Calculated properties

[MACE-MPA-0 (machine-learned potential)] ordered Sn₀.₁₂₅Si₀.₃₇₅Ge₀.₅ (Fmm2), substitutional In on the Sn site, 1-in-4 replacement: energy of substitution = 0.4 eV
[DFT-PBEsol] Y₄CS₃ (I4/mmm), substitutional I on the S site (site 1 of 2), 1-in-12 replacement: energy of substitution = 3.2 eV
[r2SCAN+rVV10] Cd₄Zn₃S₄Se₃ (R3m), substitutional P on the S site (site 3 of 4), 1-in-12 replacement (remark: doubtful: it includes the strain energy of another functional's geometry): energy of substitution = 2.7 eV
[DFT-r2SCAN] MgNiSi (P4/nmm), substitutional Al on the Ni site, 1-in-8 replacement (remark: doubtful): energy of substitution = 0.8 eV
[DFT-PBEsol] Sr₂CaNAs (Imma), substitutional P on the As site, 1-in-8 replacement: energy of substitution = 0.3 eV
[vdW-DF2] ZrTe₃ (P2₁/m), substitutional Hf on the Zr site, 1-in-8 replacement: energy of substitution = 0.4 eV
[DFT-r2SCAN] Pb3Sn2S3Se2 (Cm), I substituting for Se (next to 6 Pb), 1 in 6: energy of substitution = 0.7 eV
[SCAN] hexagonal YSi₂, substitutional Zn on the Si site, 1-in-16 replacement (remark: doubtful: it includes the strain energy of another functional's geometry): energy of substitution = -1.0 eV
[vdW-DF-cx] SrBiO₃ (C2/c), substitutional Pb on the Bi site (site 2 of 2), 1-in-8 replacement (remark: doubtful: it includes the strain energy of another functional's geometry): energy of substitution = 0.7 eV
[DFT-PBEsol] NaMgAsO4 (I-4), Ge substituting for As, 1 in 5: energy of substitution = 1.7 eV
[optB88-vdW] HfWSi₂C₄ (P3m1), substitutional In on the Si site (site 1 of 2), 1-in-8 replacement (remark: doubtful: it includes the strain energy of another functional's geometry): energy of substitution = 2.7 eV
[DFT-HSE06] CaPtGe (P31m), substitutional Sn on the Ge site, 1-in-9 replacement: energy of substitution = -0.2 eV
[vdW-DF-cx] LuVO4 (C2/c), Sn substituting for Lu, 1 in 4 (remark: doubtful: it includes the strain energy of another functional's geometry): energy of substitution = 6.9 eV
[DFT-PBEsol] beta-K2SO4-type Ba₂SiO₄, substitutional B on the Si site, 1-in-4 replacement: energy of substitution = 3.8 eV
[OFR2] CaYAu₂Ga₄ (Amm2), substitutional Zr on the Ca site, 1-in-4 replacement (remark: doubtful: it includes the strain energy of another functional's geometry): energy of substitution = 0.7 eV
[r2SCAN+SOC] LaIr2Ga2 (I4/mmm), Pb substituting for Ga, 1 in 10 (remark: doubtful: it includes the strain energy of another functional's geometry): energy of substitution = 1.6 eV
[PET-OMat-S (machine-learned potential)] Cu2HgSiS4 (Pmn21), Sn substituting for S (site 1 of 3), 1 in 16: energy of substitution = 2.1 eV
[DFT-r2SCAN] ordered Rb₀.₅Li₀.₅Br (P4/nmm), substitutional Te on the Br site (6-fold site), 1-in-16 replacement (remark: doubtful: the cell's symmetry or starting geometry may have kept it from a lower structure): energy of substitution = 3.3 eV
[vdW-DF] La₃Zn₂Ga (P4/mmm), substitutional Li on the Zn site, 1-in-8 replacement (remark: doubtful: it includes the strain energy of another functional's geometry): energy of substitution = 0.7 eV
[rVV10] La₂Ag₃Cu₂ (C2/m), substitutional In on the Ag site (11-fold site), 1-in-12 replacement (remark: doubtful: it includes the strain energy of another functional's geometry): energy of substitution = -0.3 eV
[DFT-r2SCAN] In₈N₃As₅ (I4̄m2), substitutional Te on the As site (site 2 of 2), 1-in-10 replacement: energy of substitution = -0.1 eV
[DFT-PBEsol] MgAuIn (F4̄3m), substitutional Cd on the In site, 1-in-16 replacement (remark: doubtful): energy of substitution = 0.3 eV
[DFT (LDA)] Cd₃Hg₃S₄Te₂ (P3m1), substitutional I on the Te site (site 1 of 2), 1-in-6 replacement (remark: doubtful: it includes the strain energy of another functional's geometry): energy of substitution = -0.3 eV
[PET-OMat-S (machine-learned potential)] stannite-type Cu₂MnSnSe₄, substitutional Sb on the Sn site, 1-in-4 replacement: energy of substitution = 0.9 eV
[DFT-HSE06] 2H-Ge, substitutional Fe impurity, 1-in-48 replacement: energy of substitution = 3.2 eV
[r2SCAN+SOC] W₃Si₅C₈ (Pm), substitutional Ge on the C site (site 7 of 8), 1-in-16 replacement (remark: doubtful: it includes the strain energy of another functional's geometry): energy of substitution = 1.8 eV
[r2SCAN+rVV10] BaV₃O₈ (P2₁/m), substitutional K on the Ba site, 1-in-4 replacement (remark: doubtful: it includes the strain energy of another functional's geometry): energy of substitution = 3.6 eV
[optB88-vdW] ordered Hf₀.₂₅Ti₀.₇₅O₂ (Immm), substitutional S on the O site (site 2 of 3), 1-in-32 replacement (remark: doubtful: it includes the strain energy of another functional's geometry): energy of substitution = 4.6 eV
[PET-OMat-S (machine-learned potential)] Cr₆GaAs (Pm3̄), substitutional Hg on the Ga site, 1-in-4 replacement: energy of substitution = 2.9 eV
[r2SCAN+SOC] Ag2AlTe3 (Cc), Cl substituting for Te (site 3 of 3), 1 in 18 (remark: doubtful: it includes the strain energy of another functional's geometry): energy of substitution = -1.4 eV
[r2SCAN+SOC] Sc₅SiS₅ (C2/m), substitutional Lu on the Sc site (site 1 of 3), 1-in-20 replacement (remark: doubtful: it includes the strain energy of another functional's geometry): energy of substitution = -0.1 eV
[r2SCAN+SOC] Ca₂IrB (R3m), substitutional Al on the B site, 1-in-13 replacement (remark: doubtful: it includes the strain energy of another functional's geometry): energy of substitution = -0.3 eV